Calculated properties

| Formula | System | Theory | Remark | Result |
|---|---|---|---|---|
| anatase (TiO2)_8 containing 2 substitutional Ce at Ti positions | single stress-free SQS cell, P-1 | r2SCAN+rVV10 | not checked against measurements; the anatase cell is partly reconstructed | CN_eff(Ce) 6.4; maximum Ce displacement from the ideal position 0.73 Å; maximum O displacement from the ideal position 1.24 Å |
| wurtzite zinc(II) oxide | Ga_Zn–V_Zn, charge -1, atom: Ga with 4 O at 1.81 to 1.89 Å, part of the defect | HSE06 ΔSCF on r2SCAN geometries | such values missed their lab check, which had only other elements | Ga 2p XPS chemical shift vs. Ga on the Zn site (q = +1) -1.02 eV |